Within DFT (LDA), orthorhombic PtSbSe (No. 31) (remark: without LO-TO splitting) is found to have a highest-frequency Γ mode without LO–TO splitting of 221 cm^-1. Within DFT-r2SCAN, YAgCuPb (F-43m) is found to have a D(E) averaged from about 0.2 eV below to about 0.2 eV above E_F of 0.325 states/eV per atom and an avg. Fermi velocity v_F of 8.847 10⁵ m/s. Y2Ni6AlTl3 (C2/m) (+2% biaxial strain in the (100) plane) was studied in DFT-PBEsol, where its atomic volume equals 17.0 Å³ per atom. Within DFT-r2SCAN, tetragonal MoCo4Al5 (No. 123) ((100) biaxial strain, ε_∥ = -3%, ε_⊥ = 0) is found to have a D(E) averaged from about 0.2 eV below to about 0.2 eV above E_F of 0.504 states/eV per atom, a strain energy of 32.10 meV/atom and a ⟨σ_∥⟩ (tension positive) of -15.18 GPa. Within DFT-r2SCAN, MnAg10 (C2/m) (remark: doubtful: it includes the strain energy of another functional's geometry) is found to have a ΔH_f of 0.02 eV atom⁻¹. U4B3C5 (Pmm2) was studied in DFT-r2SCAN, where its atomic volume equals 11.6 Å³ per atom. tetragonal CaIn2S4 (No. 97) was studied in AK13, where its calculated E_g equals 3.14 eV. In the lab, CaIn2S4 (Fd-3m) shows an optical gap of 2.03 eV (powder, direct, hydrothermal microspheres, UV-Vis DRS Tauc plot). Within DFT-r2SCAN, Al7Sb5As2 (R3m) (-2% biaxial strain in the (0001) plane) is found to have an atomic volume of 26.8 Å³ per atom.